Calculated properties

crystal  space group  functional  remark  result
RhLiAg2H6  Fm-3m  DFT-r2SCAN  -  average high-frequency dielectric constant 6.231; isotropically averaged refractive index n(λ → ∞) 2.496; Δn (n_e − n_o) 0.000
YLaO2F2  P4mm  DFT-PBEsol  -  average high-frequency dielectric constant 3.572; isotropically averaged refractive index n(λ → ∞) 1.890; Δn (n_e − n_o) -0.122
Ba2BiSbO2Te3  Cm  DFT-r2SCAN  doubtful  average high-frequency dielectric constant 11.08; isotropically averaged refractive index n(λ → ∞) 3.328
ZnBe2MgSe4  P-42m  DFT-PBEsol  -  average high-frequency dielectric constant 6.111; isotropically averaged refractive index n(λ → ∞) 2.472; Δn (n_e − n_o) 0.022
Sr2GeO4  Fddd  r2SCAN+D3(BJ)-ATM  -  average high-frequency dielectric constant 3.058; isotropically averaged refractive index n(λ → ∞) 1.749
Zn5CaO6  C222  DFT-PBEsol  doubtful  average high-frequency dielectric constant 4.697; average lattice thermal conductivity at 300 K 17.40 W/m-K; direction-averaged lattice contribution to the thermal conductivity at 300 K with every element isotopically pure 18.34 W/m-K; isotropically averaged refractive index n(λ → ∞) 2.167
AuGaO3  Cmmm  DFT-PBEsol  doubtful  average high-frequency dielectric constant 6.939; isotropically averaged refractive index n(λ → ∞) 2.634
Na2KCsTe2  P4mm  r2SCAN+D3(BJ)  -  average high-frequency dielectric constant 3.941; isotropically averaged refractive index n(λ → ∞) 1.985; Δn (n_e − n_o) -0.019
SnLa2Se4  C2/m  r2SCAN+D3(BJ)-ATM  -  average high-frequency dielectric constant 8.009; isotropically averaged refractive index n(λ → ∞) 2.830
HfSi3C4  P-4m2  DFT-r2SCAN  doubtful  average high-frequency dielectric constant 8.582; isotropically averaged refractive index n(λ → ∞) 2.930
BiRh2Ti2As  P-4m2  DFT-r2SCAN  doubtful  average high-frequency dielectric constant 18.88; isotropically averaged refractive index n(λ → ∞) 4.345
CuCs5O2Te  P4/mmm  DFT-r2SCAN  doubtful  average high-frequency dielectric constant 3.496; isotropically averaged refractive index n(λ → ∞) 1.870
NaKTeBr6  P312  DFT-r2SCAN  -  average high-frequency dielectric constant 3.347; isotropically averaged refractive index n(λ → ∞) 1.830; Δn (n_e − n_o) -0.067
YGe2TaO8  I-4m2  GAM  -  average high-frequency dielectric constant 4.367; isotropically averaged refractive index n(λ → ∞) 2.090; Δn (n_e − n_o) 0.131
NaKO6At2  R3  DFT-PBEsol  doubtful  average high-frequency dielectric constant 6.758; isotropically averaged refractive index n(λ → ∞) 2.599; Δn (n_e − n_o) -0.092
TlK2NaBr4  Cmmm  DFT-r2SCAN  -  average high-frequency dielectric constant 2.976; isotropically averaged refractive index n(λ → ∞) 1.725